Computed values

| Crystal | System | Functional | Zr(central)–N(leaving) Wiberg index |
|---|---|---|---|
| first transition state in the aqueous cleavage of the Zr-N bond of Zr(OH)3-NHZr(OH)3 (a cluster model of the oxidised surface of a nitride of Zr) by HF2⁻ | 3 further explicit waters, etchant at 1 mol/L, a path on which the metal first binds the new group; at this point: Zr-F forms | ωB97M-V/SMD//B3LYP-D4 | 0.53 |